Calculated properties

Calculations on MgLaRu in No. 157 with rev-vdW-DF2 yield an electronic density of states near the Fermi level (within about 0.4 eV) of 0.624 states/eV per atom.
Calculations on Sn substituting for Ga (site 2 of 2) in D022 HfGa3 in I4/mmm (1 in 27) with r2SCAN+SOC yield an electronic density of states near the Fermi level (within about 0.4 eV) of 0.241 states/eV per atom.
Calculations on Mn7FeAl8 in No. 227 (two solute atoms far from each other) with SOGGA11 yield an electronic density of states near the Fermi level (within about 0.4 eV) of 0.980 states/eV per atom, a spin polarization near EF of -65.24 %, a cell spin magnetic moment of 25.96 μ_B and a maximum site-projected spin moment of 2.142 μ_B.
With hybrid DFT (HSE06), we obtain for neutral interstitial B in Ti2W in No. 139 (27 atoms per supercell) an electronic density of states near the Fermi level (within about 0.4 eV) of 0.883 states/eV per atom.